Calculated properties

crystal	theory	r²SCAN average force constant of silver [N/m]
3R-AgGaO2	r2SCAN, harmonic	142